DFT results

When MnRh₄Zn₂Sn (P4/mmm, no. 123) is calculated with DFT-r2SCAN, the calculated band gap is 0.0 eV.